Computed values

1. low-density amorphous InGaZnO4 (5.24 g/cm³), In atom (neighbours O at 2.05, 2.06, 2.12, 2.16 and 2.20 Å; nearest metal Zn at 3.10 Å; 5.12 Å from the defect) at an O vacancy (charge +1; the missing O was bonded to 1 Ga and 2 Zn; nearest metals Ga at 1.5 Å, Zn at 1.8 Å, Zn at 2.1 Å, Zn at 3.4 Å and Ga at 3.6 Å): r²SCAN (remark: a learned potential made the glass; this form is never the stable one in HSE06) s-orbital spin population in the atom's PAW sphere 0.003 electrons, p contribution to the atom's net spin in its projector augmented-wave (PAW) sphere 0.002 electrons, d contribution to the atomic spin moment inside the PAW sphere 0.001 electrons